| Compound | System | Functional | Remark | Result |
|---|---|---|---|---|
| amorphous SiO2 with 4.1 OH per nm² | bis(cyclopentadienyl)dimethylhafnium adsorbed on a full inhibitor layer of butylphosphonic acid (bound by BuPO3H2 + OH* → PC4H10O3* + H2O; 3.4 per nm²), less one molecule per cell,, 1.45 nm² cell | transition-state theory on ωB97M-V//r2SCAN+rVV10 | not checked against measurements; one patch of a glass that a learned potential made; the slab has a lower form; with estimated vibrations | Arrhenius desorption activation energy of the intact molecule at 250 °C 0.81 eV; log10[k_des,mol (s⁻¹)] at 150 °C 8.1; log10[k_des,mol (s⁻¹)] at 250 °C 9.9; log10[k_des,mol (s⁻¹)] at 350 °C 11.2 |
| InGaZnO4 (amorphous, quench rate = 270 K/ps) | In atom (bonded to 5 O at 2.07 to 2.38 Å), defect-free, quenched sample 1 | r²SCAN | such values missed their lab check, which had only other elements; a learned potential made the glass | quadrupole coupling constant C_Q of ¹¹⁵In 205 MHz; EFG asymmetry parameter η 0.16 |